DFT results

Within DFT (PBE), FeNi4S8 (R-3m) (remark: doubtful) is found to have a density of states N(E) averaged over approximately E<sub>F</sub> ± 0.4 eV of 0.542 states/eV per atom, a spin polarization near the Fermi level of -28.25 % and a maximum spin magnetic moment on a single atom of 2.991 Bohr magnetons.
rhombohedral Al2 As1 P1 (R3m, No. 160) was studied in PET-OMat-S (machine-learned potential), where its average volume per atom equals 22 Å³/atom.
Within MACE-MPA-0 (machine-learned potential), trigonal Mn2 S1 Te1 (P3m1, No. 156) is found to have an average volume per atom of 20 Å³/atom.
Within PBE+U, orthorhombic manganese gallium fluoride MnGaF<sub>5</sub> (Cmcm, No. 63) is found to have a maximum spin magnetic moment on a single atom of 4.690 Bohr magnetons.
Within DFT-LDA, monoclinic gallium aluminum nitride GaAl<sub>3</sub>N<sub>4</sub> (Pm, No. 6) (-1% biaxial strain in the (010) plane) is found to have a direction-averaged hole mass m<sub>h</sub> (harmonic mean) of 0.636 m₀.
Within LAK, PtCu3Al4 (P4/mmm) (remark: doubtful: it includes the strain energy of another functional's geometry) is found to have an enthalpy of formation of -0.4 eV atom⁻¹.
Within rev-vdW-DF2, trigonal Co-Au-In compound Co<sub>2</sub>AuIn<sub>2</sub> (P3m1, No. 156) (remark: doubtful: it includes the strain energy of another functional's geometry) is found to have an enthalpy of formation of 0.1 eV atom⁻¹.
monoclinic As1 Nb3 P2 (Cc, No. 9) was studied in HSE06 hybrid DFT, where its computed bandgap energy equals 0.0 eV.